Compound, Symmetry, Case, Theory, Remark, Isotropic hfcc a(³¹P) [MHz], Axial hyperfine parameter b of phosphorus-31 (with A∥ = a + 2b) [MHz]
zinc-blende InP, F-43m, "C on P's site next to C on P's site, charge +1, spin 1/2, about Cs symmetry, nucleus: P with 4 In at 2.54 to 2.61 Å, 4.88 Å from the atom with the most spin, mean of 2 alike", r2SCAN on HSE06 geometries, this charge is never the stable one; the isotropic part lacks core polarization, 88.3, 9.15
zinc-blende GaP, F-43m, "Ge on P's site, charge 0, spin 1/2, about C1 symmetry, nucleus: P with 4 Ga at 2.35 to 2.37 Å, 3.91 Å from the atom with the most spin", HSE06, sensitive to the k-mesh; the isotropic part lacks core polarization, 21.6, 20.3